Crystal, Space group, Case, Theory, Remark, Result
monoclinic hafnium dioxide, -, "Bi-on-Hf substitution (Bi_{Hf}), net spin 0 μB at charge +1 and 1 μB at charge 0", HSE06 + one-dimensional multiphonon theory, "one charge is never the lowest (negative U); other routes probably dominate; such values missed their lab check badly, and real capture can be far faster", "direct NMP electron capture cross section, 300 K, charge state +1 8.7e-24 cm²; direct NMP electron capture cross section, 150 K, charge state +1 2.2e-24 cm²; direct NMP electron capture cross section, 450 K, charge state +1 9e-23 cm²; electron capture coefficient Cn at room temperature by direct multiphonon capture, initial charge state +1 8.2e-17 cm³/s; Eσ for electron capture near 300 K, initial charge state q = +1 0.11 eV"
4H-SiC, P63mc, "S on Si's site, on the quasi-cubic site of Si, net spin 0 μB at charge +2 and 1 μB at charge +1", HSE06 + one-dimensional multiphonon theory, "the same atoms are lower as another defect; the carrier changes its orbital on the way; from an extrapolated curve; such values missed their lab check badly, and real capture can be far faster", "direct NMP electron capture cross section, 300 K, charge state +2 7.8e-14 cm²; direct NMP electron capture cross section, 150 K, charge state +2 1.6e-13 cm²; direct NMP electron capture cross section, 450 K, charge state +2 4.8e-14 cm²; electron capture coefficient Cn at room temperature by direct multiphonon capture, initial charge state +2 1.5e-06 cm³/s; Eσ for electron capture near 300 K, initial charge state q = +2 -0.03 eV"